DFT results

compound & system & functional & remark & onset energy of the oxygen K-edge NEXAFS spectrum at the 0.25 Mb level [eV] & centre of gravity of the oxygen K-edge X-ray absorption spectrum over 528–548 eV [eV] & O K-edge XAS peak position (1st of 2 peaks) [eV] & photon energy of O K-edge absorption peak 2 of 2 [eV] \\
\hline
amorphous InGaZnO$_4$ (a-InGaZnO$_4$) & O atom (of a hydroxyl; neighbours Zn at 2.03 Å (which has 4 O), In at 2.19 Å (5 O), Zn at 2.42 Å (5 O); H at 0.977 Å; 0.98 Å from the defect) at interstitial H (charge +1; as a hydroxyl; nearest metals Ga at 2.3 Å, Zn at 2.5 Å, Zn at 2.5 Å, In at 2.6 Å and Zn at 2.7 Å), broadening width 1 eV, energies corrected to reproduce the experimental peak in ZnO & r²SCAN with half a core hole & such values missed their lab check; a learned potential made the glass & 533.22 & 539.69 & 536.3 & 540.1 \\